DFT results

With HSE, we obtain for a Ni interstitial defect (Ni_i) in m-HfO2 (in the energetically most favorable arrangement on its migration route) (remark: not checked against measurements) a lowest principal value of the force dipole tensor at defect charge q = 0 (positive when it dilates the crystal) of 3.3 eV, a second-largest principal component of the elastic dipole tensor for charge state 0 (positive if the defect expands the lattice) of 4.9 eV and a largest principal value of the elastic dipole tensor in charge state 0 (positive for lattice expansion) of 13.2 eV.